Formula; Space group; Case; Functional; Remark; Result
RbCsPtF6; P312, trigonal; -; SOGGA; -; lowest zone-center optical phonon frequency (negative if imaginary) -44.11 cm-1
Sb2O3; P21/c, monoclinic; -3.6% biaxial strain in the (010) plane, other dimensions held; rVV10; -; lowest zone-center optical phonon frequency (negative if imaginary) 32.42 cm-1
Sc2HfSe4; Cmmm, orthorhombic; -; SevenNet-0 (machine-learned potential); -; lowest zone-center optical phonon frequency (negative if imaginary) 44.04 cm-1
CuInSnTe3Se; P1, triclinic; -; PBE0-1/3; -; lowest zone-center optical phonon frequency (negative if imaginary) 53.15 cm-1
Cd4O3S; I-42m, tetragonal; at 12 GPa; r2SCAN; -; lowest zone-center optical phonon frequency (negative if imaginary) 77.77 cm-1
SrPd2In; R-3m; -; PBEsol; -; "lowest zone-center optical phonon frequency (negative if imaginary) 78.43 cm-1; phonon-limited basal-plane resistivity at 300 K 7.361 uOhm cm; e-ph resistivity at 300 K (I ∥ c) 25.72 uOhm cm; electron-phonon coupling strength λ 0.315; electron mean free path λ (300 K) 11.89 nm"
ordered GaP0.25As0.75; P3m1, trigonal; -; PBEsol; -; "lowest zone-center optical phonon frequency (negative if imaginary) 49.23 cm-1; lattice thermal conductivity (κxx + κyy + κzz)/3 at 300 K 28.29 W/(m·K); κph(300 K) perpendicular to the c axis 30.41 W/(m·K); orientation-averaged phonon thermal conductivity at 300 K for isotopically pure material 28.79 W/(m·K)"
HfNb3Zn4; I4/mmm, tetragonal; -; vdW-DF-cx; -; lowest zone-center optical phonon frequency (negative if imaginary) 70.72 cm-1
Hg4SeTe3; Amm2; -; PBEsol; "metallic, and in good metals electrons carry most of the heat; the lattice part leaves out scattering by electrons, so may be too high"; "lowest zone-center optical phonon frequency (negative if imaginary) 15.34 cm-1; lattice thermal conductivity (κxx + κyy + κzz)/3 at 300 K 1.296 W/(m·K); orientation-averaged phonon thermal conductivity at 300 K for isotopically pure material 1.298 W/(m·K)"
Hf2Ti2O; P-3m1; -; HISS; -; lowest zone-center optical phonon frequency (negative if imaginary) 82.57 cm-1
WC-type MoP; -; +1.5% shear strain between [11-20] and [1-100]; HSE06; -; lowest zone-center optical phonon frequency (negative if imaginary) 421.0 cm-1
Rb2ZnH4; I4/mmm, tetragonal; -; LDA; -; "lowest zone-center optical phonon frequency (negative if imaginary) -103.6 cm-1; mean clamped-ion dielectric constant 5.072; isotropically averaged refractive index n(λ → ∞) 2.252; refractive index difference ne − no -0.234"
Ni2AuSn2; P3m1, trigonal; at 3 GPa; PBEsol; -; lowest zone-center optical phonon frequency (negative if imaginary) 70.85 cm-1
CsNbO3; R3m, rhombohedral; -; WC; -; lowest zone-center optical phonon frequency (negative if imaginary) 153.4 cm-1
La2Al2S; R-3m, rhombohedral; -; PBEsol; -; "lowest zone-center optical phonon frequency (negative if imaginary) 105.8 cm-1; phonon-limited basal-plane resistivity at 300 K 34.02 uOhm cm; e-ph resistivity at 300 K (I ∥ c) 36.94 uOhm cm; electron-phonon coupling strength λ 0.242; electron mean free path λ (300 K) 10.85 nm"
TiV3C2; P3m1, trigonal; -; SevenNet-0 (machine-learned potential); -; lowest zone-center optical phonon frequency (negative if imaginary) 81.84 cm-1